crystal & symmetry & functional & remark & result & measured \\
\hline
rock-salt thorium monocarbide & - & r2SCAN meta-GGA & - & lattice constant a 5.366 Å & a = 5.346 Å (fcc) \\
BaV6O11 & P63/mmc & HSEsol & - & formation energy -2.84 eV per atom & - \\
LiV3O8 & P21/m & r2SCAN+D3 & - & calculated least direct gap 2.25 eV & - \\
potassium tantalate (KTaO3) & Pm-3m & r2SCAN0 & the highest of several & LO phonon at Γ 827 cm⁻¹ & - \\